compound	symmetry	system	method	remark	result
gas-phase electron-impact dissociative ionization SiF3(NH2) + e⁻ → F⁺ + SiF2(NH2) + 2e⁻	-	-	ωB97M-V//ωB97X-D3(BJ)	not checked against measurements	Eth (thermochemical, 0 K) 24.47 eV
the aqueous cleavage of the Zr-O bond of ZrF3-OZr(OH)3 (a cluster model of ZrO2) by H3PO4	-	3 further explicit waters, etchant at 1 mol/L, a path on which the metal first binds the new group	ωB97M-V/SMD//B3LYP-D4	this method missed its lab check; the change with temperature is unreliable; the metal has fewer neighbors than in many solids, so may react far more easily than its film; the metal may hold too few waters; ωB97M-V's barriers on metals are below measured ones; forms with a further bridge, which can be much lower, were left out	ΔG‡ at 80 °C (maximum rise in G from the reactants or any prior minimum) 62.7 kJ/mol; log10 of the reaction rate per bond in 1/s from the Eyring equation at 80 °C with 1 M etchant 3.6; ΔG‡ at 160 °C (maximum rise in G from the reactants or any prior minimum) 62.4 kJ/mol; log10 of the reaction rate per bond in 1/s from the Eyring equation at 160 °C with 1 M etchant 5.4
gas-phase CO⁺ formation via e⁻ + Fe(C4H6)(CO)2 → Fe(C4H6)(CO) + CO⁺ + 2e⁻	-	ligand: butadiene	PBE0-D3(BJ)//ωB97X-D3(BJ)	not checked against measurements; a ground state's spin is unsure	Eth (thermochemical, 0 K) 15.19 eV
NiAs-type PtSb	P63/mmc	r2SCAN structure	PBEsol + Boltzmann transport with a constant mean free path	not checked against measurements	transverse orbital magnetoresistance Δρ/ρ at Bλ = 100 T nm (averaged over three axes) 1.6 %; transverse orbital magnetoresistance Δρ/ρ at Bλ = 1000 T nm (averaged over three axes) 36 %; ordinary (orbital) longitudinal magnetoresistance averaged over three axes at a field–mean-free-path product of 100 T nm 0.62 %; ordinary (orbital) longitudinal magnetoresistance averaged over three axes at a field–mean-free-path product of 1000 T nm 15 %
amorphous InGaZnO4 of low density (5.53 g/cm³)	-	O atom (bonded to 2 In and 1 Ga; 3.28 Å from the defect) at an O vacancy holding one H (charge -1; as H on metal; the missing O was bonded to 1 In and 2 Ga; nearest metals Ga at 1.6 Å, In at 2.3 Å, Ga at 2.6 Å, Zn at 3.5 Å and Ga at 3.5 Å)	HSE06 on r2SCAN geometries	such values missed their lab check; a learned potential made the glass; metals trap two of the electrons, and in HSE06 such forms are almost never as stable as charge +1; includes a lasting rearrangement of the glass	¹⁷O quadrupole coupling C_Q (eQV_zz/h) 5.13 MHz
clean (110) facet of W	-	reaction benzotriazole → C6H4N3* + H* (by C-H scission), 1.13 nm² cell	rev-vdW-DF2//r2SCAN+rVV10	not checked against measurements	ΔE, separated reactants → adsorbed products -4.01 eV
clean (110) facet of Mo	-	reaction Ru(chd)(CO)3 → Ru(CO)3* + chd* (Ru(chd)(CO)3 = tricarbonyl(1,3-cyclohexadiene)ruthenium), 1.12 nm² cell	r2SCAN+rVV10	not checked against measurements	annealed-surface reaction energy, separated reactants to adsorbed products -6.16 eV
one Li atom on free-standing monolayer 1H-WS2 with one W vacancy	-	at its deepest site	r2SCAN+rVV10	-	normal distance to the central plane of the 2D layer 0.00 Å; net Bader charge of Li 0.88 e; Hirshfeld-partitioned spin magnetization on Li 0.01 Bohr magnetons; total spin moment of the cell 1 Bohr magnetons; nearest-neighbor Li–S distance 2.48 Å; nearest-neighbor Li–W distance 3.21 Å
Pt(111) without adsorbates	-	one impact of a neutral 6.8 eV Xe atom, incident at 30° from the normal, on a line that passes 1.73 Å from Pt at the top and 1.21 Å from Pt at the top, slab at 0 K, depths below the host's highest atom, negative above it	r2SCAN molecular dynamics	one trajectory, not a mean	PE gain (t = 383.4 fs) 1.12 eV
RuF adsorbed on Ru(0001) precovered with 9.8 NH per nm²	-	1.02 nm² cell	rev-vdW-DF2	-	Bader charge on the adsorbate (net) -0.08 e; adsorption-induced work function shift Δφ 0.76 eV; upper end of the adsorbate's harmonic vibrational spectrum 516 cm⁻¹
O-vacancy defect in an a-In-Zn-O film composition of In:Zn = 1:1 (atomic)	-	162-atom sample no. 2	DD-PBE0 + transition-state theory with r2SCAN prefactors	a learned potential made the glass; not checked against measurements	lg(D / cm² s⁻¹) at 100 °C, Fermi level at EC, with trapping at charge 0 -21.6; lg(D / cm² s⁻¹) at 200 °C, Fermi level at EC, with trapping at charge 0 -17.5; lg(D / cm² s⁻¹) at 300 °C, Fermi level at EC, with trapping at charge 0 -14.9; lg(D / cm² s⁻¹) at 400 °C, Fermi level at EC, with trapping at charge 0 -13.0
wurtzite AlN doped with 16.7% La on the cation sites	-	(0001) film at -3% biaxial strain, one quasi-random Al40La8N48 cell	r2SCAN+rVV10	not checked against measurements	a 3.148 Å; lattice parameter c 5.297 Å